Simulation summary

compound; symmetry; case; functional; result
monoclinic BiLuO4; P2/c; -; HSE06 with spin-orbit coupling; "minimum direct gap minus fundamental gap from HSE06 with spin-orbit coupling 0.05 eV; spin–orbit lowering of the HSE06 gap Eg -0.04 eV"
rhombohedral V3Ge2C2; R-3m; (0001) surface; r2SCAN; surface energy per unit area 0.77 J/m²
rhombohedral Cu2Pd3; R-3m; -; r2SCAN; magnetic moment per atom 0.00 μ_B/atom
hexagonal SnCd2Ni3; P6/mmm; -; r2SCAN; magnetic moment per atom 0.00 μ_B/atom
Sc2NiGe6; Cmce; interstitial H; BEEF-vdW; "binding energy of an extra hydrogen atom to the host lattice -0.61 eV; change in cell volume induced by one extra hydrogen atom 1.6 Å^3; change in total magnetization of the cell upon insertion of one H atom 0.00 μ_B"
rhombohedral Ni8Si8HTe8; R3m; -; r2SCAN; atomic volume 19.9 Å3/atom
Cu4BC3N2; P3m1; -; r2SCAN+rVV10; magnetic moment per atom 0.00 μ_B/atom
monoclinic PtNiCuTe3; C2/m; (001) surface, spin polarisation off; r2SCAN+rVV10; work function φ 4.67 eV